DFT results

Crystal  System  Method  Remark  Result
gaseous HfCl(OH)2  name: chlorodihydroxohafnium  ωB97X-D3(BJ)  -  Hirshfeld charge on the Hf atom 0.65 e; Hirshfeld charge on the Cl atom -0.25 e; Hirshfeld charge on each hydroxo ligand -0.20 e; Hirshfeld spin population on the Hf atom 0.95; Hirshfeld spin population on the Cl atom 0.02; Hirshfeld spin population on each hydroxo ligand 0.01
gaseous HfCl2(NH3)⁻  doublet, anion of: amminedichlorohafnium  ωB97X-D3(BJ)  -  Hirshfeld charge on the Hf atom -0.26 e; least positive Hirshfeld charge on one Cl atom -0.41 e; most positive Hirshfeld charge on one Cl atom -0.37 e; Hirshfeld charge on the ammine ligand 0.03 e; Hirshfeld spin population on the Hf atom 0.97; Hirshfeld spin population on each Cl atom 0.01
gaseous Hf(NH3)⁺  doublet, cation of: amminehafnium  ωB97X-D3(BJ)  -  Hirshfeld charge on the Hf atom 0.62 e; Hirshfeld charge on the ammine ligand 0.38 e; Hirshfeld spin population on the Hf atom 0.97; Hirshfeld spin population on the ammine ligand 0.03
gaseous HfF(OH)3⁺  doublet, cation of: fluorotrihydroxohafnium  ωB97X-D3(BJ)  -  Hirshfeld charge on the Hf atom 1.19 e; Hirshfeld charge on the F atom -0.23 e; least positive Hirshfeld charge on one hydroxo ligand -0.10 e; most positive Hirshfeld charge on one hydroxo ligand 0.07 e; Hirshfeld spin population on the Hf atom -0.02; Hirshfeld spin population on the F atom 0.00
gaseous HfHF2⁻  singlet, anion of: difluorohydridohafnium  ωB97X-D3(BJ)  -  Hirshfeld charge on the Hf atom -0.05 e; Hirshfeld charge on the H atom -0.26 e; Hirshfeld charge on each F atom -0.35 e
gaseous HfCl4(C2H4)  name: tetrachloro(ethylene)hafnium  ωB97X-D3(BJ)  -  Hirshfeld charge on the Hf atom 0.61 e; Hirshfeld charge on each Cl atom -0.18 e; Hirshfeld charge on the ethylene ligand 0.10 e
gaseous Hf(NH2)4⁺  doublet, cation of: tetraamidohafnium  ωB97X-D3(BJ)  -  Hirshfeld charge on the Hf atom 0.92 e; least positive Hirshfeld charge on one amido ligand -0.09 e; most positive Hirshfeld charge on one amido ligand 0.29 e; Hirshfeld spin population on the Hf atom -0.02; lowest Hirshfeld spin population on one amido ligand 0.01; highest Hirshfeld spin population on one amido ligand 0.82
gaseous Hf(SiMe3)Cl3  name: trichloro(trimethylsilyl)hafnium  ωB97X-D3(BJ)  -  Hirshfeld charge on the Hf atom 0.57 e; Hirshfeld charge on the trimethylsilyl ligand -0.04 e; Hirshfeld charge on each Cl atom -0.18 e
gaseous HfCp(NH2)  name: amido(cyclopentadienyl)hafnium  ωB97X-D3(BJ)  -  Hirshfeld charge on the Hf atom 0.33 e; Hirshfeld charge on the cyclopentadienyl ligand -0.11 e; Hirshfeld charge on the amido ligand -0.22 e
gaseous HfCp  name: (cyclopentadienyl)hafnium  ωB97X-D3(BJ)  -  Hirshfeld charge on the Hf atom 0.15 e; Hirshfeld charge on the cyclopentadienyl ligand -0.15 e; Hirshfeld spin population on the Hf atom 0.82; Hirshfeld spin population on the cyclopentadienyl ligand 0.18
gaseous HfCp2(NH2)⁺  singlet, cation of: amidobis(cyclopentadienyl)hafnium  ωB97X-D3(BJ)  -  Hirshfeld charge on the Hf atom 0.72 e; Hirshfeld charge on each cyclopentadienyl ligand 0.20 e; Hirshfeld charge on the amido ligand -0.10 e
gaseous Hf(OMe)4(PH3)⁻  doublet, anion of: tetramethoxo(phosphine)hafnium  ωB97X-D3(BJ)  the ion is at best metastable  Hirshfeld charge on the Hf atom 0.62 e; least positive Hirshfeld charge on one methoxo ligand -0.35 e; most positive Hirshfeld charge on one methoxo ligand -0.34 e; Hirshfeld charge on the phosphine ligand -0.23 e; Hirshfeld spin population on the Hf atom 0.33; Hirshfeld spin population on each methoxo ligand 0.02
gaseous HfCp2Me⁻  singlet, anion of: bis(cyclopentadienyl)(methyl)hafnium  ωB97X-D3(BJ)  more diffuse functions might bind the anion more  Hirshfeld charge on the Hf atom 0.30 e; Hirshfeld charge on each cyclopentadienyl ligand -0.47 e; Hirshfeld charge on the methyl ligand -0.36 e
gaseous Hf(NEt2)2  name: bis(diethylamido)hafnium  ωB97X-D3(BJ)  -  Hirshfeld charge on the Hf atom 0.30 e; Hirshfeld charge on each diethylamido ligand -0.15 e
gaseous HfCpCl⁺  doublet, cation of: chloro(cyclopentadienyl)hafnium  ωB97X-D3(BJ)  -  Hirshfeld charge on the Hf atom 0.89 e; Hirshfeld charge on the cyclopentadienyl ligand 0.22 e; Hirshfeld charge on the Cl atom -0.11 e; Hirshfeld spin population on the Hf atom 0.86; Hirshfeld spin population on the cyclopentadienyl ligand 0.13; Hirshfeld spin population on the Cl atom 0.01
gaseous HfCl(NMe2)3⁺  doublet, cation of: chlorotris(dimethylamido)hafnium  ωB97X-D3(BJ)  -  Hirshfeld charge on the Hf atom 0.74 e; Hirshfeld charge on the Cl atom -0.18 e; least positive Hirshfeld charge on one dimethylamido ligand 0.00 e; most positive Hirshfeld charge on one dimethylamido ligand 0.41 e; Hirshfeld spin population on the Hf atom -0.01; Hirshfeld spin population on the Cl atom 0.00
gaseous HfF(OH)2⁺  singlet, cation of: fluorodihydroxohafnium  ωB97X-D3(BJ)  -  Hirshfeld charge on the Hf atom 1.39 e; Hirshfeld charge on the F atom -0.21 e; Hirshfeld charge on each hydroxo ligand -0.09 e
gaseous HfEt(NMe2)2  name: bis(dimethylamido)(ethyl)hafnium  ωB97X-D3(BJ)  -  Hirshfeld charge on the Hf atom 0.54 e; Hirshfeld charge on the ethyl ligand -0.23 e; Hirshfeld charge on each dimethylamido ligand -0.16 e; Hirshfeld spin population on the Hf atom 0.92; Hirshfeld spin population on the ethyl ligand 0.04; Hirshfeld spin population on each dimethylamido ligand 0.02
gaseous HfF4(AsH3)  name: (arsine)tetrafluorohafnium  ωB97X-D3(BJ)  -  Hirshfeld charge on the Hf atom 0.87 e; Hirshfeld charge on each F atom -0.28 e; Hirshfeld charge on the arsine ligand 0.25 e
gaseous HfCl2(NMe2)2⁺  doublet, cation of: dichlorobis(dimethylamido)hafnium  ωB97X-D3(BJ)  -  Hirshfeld charge on the Hf atom 0.77 e; Hirshfeld charge on each Cl atom -0.14 e; least positive Hirshfeld charge on one dimethylamido ligand 0.10 e; most positive Hirshfeld charge on one dimethylamido ligand 0.42 e; Hirshfeld spin population on the Hf atom -0.04; Hirshfeld spin population on each Cl atom 0.00
gaseous HfCl3  name: hafnium trichloride  ωB97X-D3(BJ)  -  Hirshfeld charge on the Hf atom 0.57 e; Hirshfeld charge on each Cl atom -0.19 e; Hirshfeld spin population on the Hf atom 0.95; Hirshfeld spin population on each Cl atom 0.02
gaseous Hf(SiH3)Cl3⁺  doublet, cation of: trichloro(silyl)hafnium  ωB97X-D3(BJ)  -  Hirshfeld charge on the Hf atom 0.77 e; Hirshfeld charge on the silyl ligand 0.44 e; Hirshfeld charge on each Cl atom -0.07 e; Hirshfeld spin population on the Hf atom 0.39; Hirshfeld spin population on the silyl ligand 0.60; Hirshfeld spin population on each Cl atom 0.01
gaseous Hf(NMe2)2  name: bis(dimethylamido)hafnium  ωB97X-D3(BJ)  -  Hirshfeld charge on the Hf atom 0.30 e; Hirshfeld charge on each dimethylamido ligand -0.15 e
gaseous Hf(NH2)3  name: triamidohafnium  ωB97X-D3(BJ)  -  Hirshfeld charge on the Hf atom 0.58 e; Hirshfeld charge on each amido ligand -0.19 e; Hirshfeld spin population on the Hf atom 0.94; Hirshfeld spin population on each amido ligand 0.02